Calculated properties

1. Mn3Al4Si2 in C2, monoclinic: r²SCAN nearest neighbours (Mn–Si) 2.43 Å, nearest neighbours (Mn–Al) 2.48 Å, nearest neighbours (Al–Al) 2.54 Å
2. indium monofluoride in P4/nmm, tetragonal: r2SCAN+rVV10 bulk over shear modulus 1.23, longitudinal sound speed 2.62 km/s, transverse sound speed 1.64 km/s, mean sound speed 1.80 km/s, Debye temperature 203 K, minimum lattice thermal conductivity 0.47 W/(m K)
3. Ge2SiF8 in C2/m, monoclinic: r2SCAN+rVV10 mean Bader charge (Ge) 1.59 e, mean Bader charge (Si) 3.41 e, mean Bader charge (F) -0.83 e
4. Rb2CaYbBi2 in P-4m2: r2SCAN+rVV10 electrons per atom (filled shells, Rb 4p) 6.0, band centre from the valence band top (filled shells, Rb 4p) -13.16 eV, electrons per atom (filled shells, Yb 5d) 1.5, electrons per atom (filled shells, Yb 4f) 13.9, band centre from the valence band top (filled shells, Yb 4f) -0.03 eV, electrons per atom (filled shells, Bi 6s) 1.7
5. C6H6N4 in P21/c: r2SCAN+rVV10 bulk over shear modulus 2.18, longitudinal sound speed 4.31 km/s, transverse sound speed 2.30 km/s, mean sound speed 2.57 km/s, Debye temperature 362 K, minimum lattice thermal conductivity 1.1 W/(m K)
6. β-Sr2SiO4 in P21/c: r²SCAN field gradient Vzz (Si) 1.19 ×10²¹ V/m², field gradient's asymmetry (Si) 0.74
7. FeRh4Ir4 in I4/mmm, tetragonal: r²SCAN log moment slope with log volume 1.15, hydrostatic bulk modulus 302 GPa
8. Y2Ir3Si5 in Ibam: r²SCAN mean Bader charge (Y) 1.77 e, mean Bader charge (Ir) -2.12 e, mean Bader charge (Si) 0.56 e
9. SrNi6In6 in Immm: r²SCAN plasma frequency 3.51 eV, rms Fermi velocity 3.82 ×10⁵ m/s, resistivity times mean free path 17.3 ×10⁻¹⁶ Ω m², lowest plasma frequency 2.55 eV, highest plasma frequency 4.79 eV, resistivity times mean free path along best axis 10.6 ×10⁻¹⁶ Ω m²
10. rocksalt nickel hydride: r²SCAN (remark: metallic, and in good metals electrons carry most of the heat) bulk over shear modulus 2.98, longitudinal sound speed 6.30 km/s, transverse sound speed 3.03 km/s, mean sound speed 3.41 km/s, Debye temperature 551 K, minimum lattice thermal conductivity 2.0 W/(m K); vs measured: Debye temperature 366 K
11. NiRu2Pt2 in I4/mmm: r²SCAN colour CIELAB (L*) 89, colour CIELAB (a*) 0.00, colour CIELAB (b*) 1, colour CIELAB (C*) 1
12. RuPtGa2 in P4/mmm, tetragonal: r²SCAN bulk modulus 213 GPa